{"compound": "CsRbTlInTe₂", "space_group": "Pm", "method": "PBEsol+D3(BJ)", "me* [m_0]": 0.82}
{"compound": "BeZn₃SeTe₃", "space_group": "Amm2", "method": "r2SCAN+D4", "me* [m_0]": 0.16}
{"compound": "Al₃Ga₂As₅", "space_group": "R3m", "method": "PBEsol", "me* [m_0]": 0.07}
{"compound": "In₂Ga₂Se₃Te", "space_group": "Cm", "method": "HSE06+D3(BJ)", "me* [m_0]": 0.13}
{"compound": "Cu₄Zn₂SiGeSe₅S₃", "space_group": "P1", "method": "LDA", "remark": "doubtful: the gap is so narrow that the bands may be inverted", "me* [m_0]": 0.08}
{"compound": "HfZr₃Cl₈", "space_group": "R3m", "method": "rVV10", "me* [m_0]": 0.72}
{"compound": "MgCdO2", "space_group": "I-42d", "method": "r²SCAN", "me* [m_0]": 0.27}
{"compound": "LiScNiGe", "space_group": "F4̄3m", "method": "rVV10", "remark": "doubtful", "me* [m_0]": 0.80}
{"compound": "Cd₂SnGeBr₈", "space_group": "P1̄", "method": "rVV10", "me* [m_0]": 0.49}
{"compound": "InGa3AlN5", "space_group": "R3m", "method": "PBEsol", "me* [m_0]": 0.14}
{"compound": "CuNCO", "space_group": "Cmcm", "method": "r2SCAN+D4", "me* [m_0]": 0.58}
{"compound": "Ag2AlBO4", "space_group": "I-4", "method": "r²SCAN", "me* [m_0]": 0.39}
{"compound": "MgCd₂SSe₂", "space_group": "P3m1", "method": "TPSS", "me* [m_0]": 0.21}
{"compound": "Y₂S₂Se", "space_group": "Immm", "method": "LDA", "me* [m_0]": 0.42}
{"compound": "Mg₃AsCl₃", "space_group": "Pm3̄m", "method": "r²SCAN", "me* [m_0]": 0.35}
{"compound": "Rb₂MgSiS₄", "space_group": "I4̄2m", "method": "rMGGAC", "me* [m_0]": 0.66}